Calculations on SrAlH5 (Pbcm) (at 300 K) with DFT-r2SCAN yield a cubic force at classical thermal amplitudes (% of harmonic) of 20, a Γ_4ph as a percentage of Γ_total for heat-carrying phonons of 9 and a coherence contribution to lattice thermal conductivity in percent of 6.

Calculations on n-type conduction in AgCu2PS4 (I-42m) with r2SCAN+SOC yield a Seebeck coefficient S at T = 900 K and doping concentration 1e+18 cm⁻³ of -651 μV/K, a Seebeck coefficient S at T = 900 K and doping concentration 1e+19 cm⁻³ of -456 μV/K, a Seebeck coefficient S at T = 900 K and doping concentration 1e+20 cm⁻³ of -280 μV/K and a Seebeck coefficient S at T = 900 K and doping concentration 1e+21 cm⁻³ of -142 μV/K.

Calculations on Sr3Ga2O6 (I4/mmm) with DFT-r2SCAN yield a specific heat capacity at constant volume cV (T = 298 K) of 0.457 kJ/(kg K).

With DFT-r2SCAN, we obtain for Bi4V2O11 (Cm) (remark: signs depend on the cell's orientation) a lattice-mediated part of the Pockels coefficient r33 of -5.75 pm/V, a lattice-mediated part of the Pockels coefficient r11 of 3.99 pm/V, a lattice-mediated part of the Pockels coefficient r62 of 2.70 pm/V, a lattice-mediated part of the Pockels coefficient r23 of -1.52 pm/V, a lattice-mediated part of the Pockels coefficient r51 of 1.05 pm/V and a lattice-mediated part of the Pockels coefficient r42 of -0.52 pm/V.

Calculations on holes in MgCdSi2As4 (I-4) with r2SCAN+SOC yield a Seebeck coefficient S at T = 300 K and doping concentration 1e+18 cm⁻³ of 409 μV/K, a Seebeck coefficient S at T = 300 K and doping concentration 1e+19 cm⁻³ of 236 μV/K, a Seebeck coefficient S at T = 300 K and doping concentration 1e+20 cm⁻³ of 136 μV/K and a Seebeck coefficient S at T = 300 K and doping concentration 1e+21 cm⁻³ of 73 μV/K.

Calculations on holes in TbMoO4Cl (C2/m) with DFT-HSE06 yield a Seebeck coefficient S at T = 300 K and doping concentration 1e+18 cm⁻³ of 716 μV/K, a Seebeck coefficient S at T = 300 K and doping concentration 1e+19 cm⁻³ of 518 μV/K, a Seebeck coefficient S at T = 300 K and doping concentration 1e+20 cm⁻³ of 318 μV/K and a Seebeck coefficient S at T = 300 K and doping concentration 1e+21 cm⁻³ of 108 μV/K.

Calculations on SrMoF7 (P21) with r2SCAN+U and HSE06 yield a stiffness matrix element C11 of 78.3 GPa, a stiffness matrix element C12 of 46.4 GPa, a stiffness matrix element C13 of 43.4 GPa, a stiffness matrix element C22 of 108 GPa, a stiffness matrix element C23 of 37.6 GPa and a stiffness matrix element C33 of 101 GPa.

Calculations on defect chalcopyrite zinc indium telluride with r2SCAN and r2SCAN+rVV10 (remark: signs depend on the cell's orientation) yield an electronic term of the EO tensor element r63 of 4.85 pm/V, an electronic term of the EO tensor element r41 of 4.95 pm/V, an electronic term of the EO tensor element r51 of 0.20 pm/V and an electronic term of the EO tensor element r13 of 0.20 pm/V.